Computed values

Th2Au2Sn (P4/mbm) | DFT-r2SCAN | crystallographic density D_x: 12.69 g/cm3 | ΔE vs. competing phases: 6 meV atom⁻¹ | cohesive energy: 5.11 eV atom⁻¹ | DOS at the Fermi level: 0.76 per eV per atom
β-ferric molybdate | r2SCAN+U | crystallographic density D_x: 3.49 g/cm3 | ΔE vs. competing phases: -12 meV atom⁻¹
SnS2 (Fd-3m) | r2SCANh | calculated direct gap E_g^dir: 2.22 eV | calculated band gap with SOC: 2.13 eV | crystallographic density D_x: 4.30 g/cm3 | ΔE vs. competing phases: -82 meV atom⁻¹; vs lab value: SnS2 (CdI2 type (C6), P-3m1): smallest direct gap 2.88 eV (direct transition, optical absorption); SnS2 (berndtite, P-3m1): band gap 2.1 eV; SnS2 (α): density 4.5 g/cm³
monoclinic Cu2InAlSe2S2(1 0 0) (C2) | DFT-r2SCAN | γ_surf: 0.78 J m⁻²